NaTiW3Si8N16 (space group P-6m2), (0001) face by r²SCAN → work function 1.71 eV
CaV3Sb4 (space group Fmmm) by r²SCAN → mass density 6.55 g cm⁻³, ΔE vs. competing phases 56 meV per atom, atomization energy per atom 3.71 eV/atom, D(EF) 0.44 per eV per atom
Al2Ge5O13 (space group P-1) by r2SCAN+rVV10 → mean atomic volume 9.1 Å^3/atom
Fe7N2 (space group C2221) by r²SCAN → largest local moment 2.74 Bohr magnetons, saturation magnetization 2.19 T, magnitude of the spin polarization at the Fermi level 36 %, energy by which FM order is favored over the best competing order 63.5 meV per magnetic atom
ReAlGe (space group Cmcm) by r²SCAN → mass density 11.08 g cm⁻³, ΔE vs. competing phases 42 meV per atom, atomization energy per atom 5.17 eV/atom
La2CuRhO6 (space group P21/c) by HSE06 → calculated bandgap energy 0.62 eV
Ca4Mg49Al6 (space group P321) by r²SCAN → mean atomic volume 22.8 Å^3/atom
TiGeSe3 (space group Fddd), (111) face by r2SCAN+rVV10 → IP 5.51 eV